Calculated properties

orthorhombic VNiB2 in Pnma | r²SCAN | mass per unit volume 6.37 g cm⁻³ | energy relative to competing phases 81 meV per atom | cohesive energy of the solid 5.98 eV per atom | density of states at the Fermi energy 0.38 per eV per atom
cubic Ca2NH in Fd-3m | r²SCAN | mass per unit volume 2.48 g cm⁻³ | energy relative to competing phases -44 meV per atom | cohesive energy of the solid 3.77 eV per atom
orthorhombic LaNi in Cmcm | r²SCAN | mass per unit volume 7.21 g cm⁻³ | energy relative to competing phases -17 meV per atom | cohesive energy of the solid 4.56 eV per atom | density of states at the Fermi energy 0.79 per eV per atom
tetragonal Yb2SnGe2 in P4/mbm | r²SCAN | mass per unit volume 8.74 g cm⁻³ | energy relative to competing phases -32 meV per atom | cohesive energy of the solid 3.72 eV per atom | density of states at the Fermi energy 0.74 per eV per atom
orthorhombic Li2HgSCl2 in Cmc21 | PBEsol | mass per unit volume 3.85 g cm⁻³
cubic ScTaTcIr in F-43m | r²SCAN | mass per unit volume 13.27 g cm⁻³ | cohesive energy of the solid 7.10 eV per atom | density of states at the Fermi energy 0.131 per eV per atom
orthorhombic HfTiO4 in Cmm2 | r²SCAN | mass per unit volume 6.93 g cm⁻³ | energy relative to competing phases 54 meV per atom | cohesive energy of the solid 7.24 eV per atom [experiment: HfTiO4 (Pbcn): density 7.21 g/cm³]
tetragonal SrBiI in P4/nmm | rev-vdW-DF2 | mass per unit volume 6.67 g cm⁻³ | energy relative to competing phases -34 meV per atom | density of states at the Fermi energy 0.22 per eV per atom
tetragonal Na4PtAu in I422 | PBEsol | mass per unit volume 5.70 g cm⁻³ | density of states at the Fermi energy 0.30 per eV per atom
Na2Ca2I3Br3 in R32 | r²SCAN | mass per unit volume 3.41 g cm⁻³ | cohesive energy of the solid 3.25 eV per atom
orthorhombic NaNH2 in Ama2 | r²SCAN+rVV10 | mass per unit volume 1.86 g cm⁻³ | energy relative to competing phases 12 meV per atom | cohesive energy of the solid 3.07 eV per atom [experiment: NaNH2 (Fddd): density 1.39 g/cm³ (298 K)]
wurtzstannite Cu2HgGeS4 | r²SCAN | mass per unit volume 5.51 g cm⁻³ | energy relative to competing phases 1 meV per atom | cohesive energy of the solid 3.37 eV per atom [experiment: density 5.526 g/cm³ (wurtz-stannite, 300 K, X-ray)]
tetragonal Tl2ZnGeO4 in I-4 | r²SCAN | mass per unit volume 7.88 g cm⁻³ | energy relative to competing phases 38 meV per atom | cohesive energy of the solid 3.99 eV per atom
hexagonal Ni3ZnGaSn in P-6m2 | r²SCAN | mass per unit volume 7.99 g cm⁻³ | energy relative to competing phases 36 meV per atom | cohesive energy of the solid 3.84 eV per atom | density of states at the Fermi energy 0.37 per eV per atom
trigonal NdY2O3Br3 in P-3m1 | r²SCAN+rVV10 | mass per unit volume 5.22 g cm⁻³
monoclinic RhIn7 in P21/c, NM calculation | r²SCAN | mass per unit volume 7.90 g cm⁻³ | cohesive energy of the solid 2.97 eV per atom | density of states at the Fermi energy 0.37 per eV per atom